First-principles data

When MgNiZn intermetallic (space group Imma) is calculated with r²SCAN, the average QTAIM atomic volume of Mg is 6.1 Å^3, the average QTAIM atomic volume of Ni is 19.0 Å^3 and the average QTAIM atomic volume of Zn is 17.3 Å^3.
When Y4Sb2AsS (space group P2/m) is calculated with r²SCAN+rVV10 (remark: metallic, and in good metals electrons carry most of the heat), the K/μ is 1.54, the compressional wave velocity is 5.04 km/s, the transverse elastic wave velocity v_t is 2.97 km/s, the mean sound speed is 3.29 km/s, the Debye temperature T_D is 331 K and the κ_ph,min is 0.70 W/m-K.
When HfMnAu6 intermetallic (space group C2/m) is calculated with r²SCAN, the average partial charge on hafnium by Bader partitioning is 1.95 e, the average partial charge on manganese by Bader partitioning is 1.07 e and the average partial charge on gold by Bader partitioning is -0.50 e.
When Nb3Mo4 (space group I4/mmm) is calculated with r²SCAN, the V/N is 16.5 Å³/atom.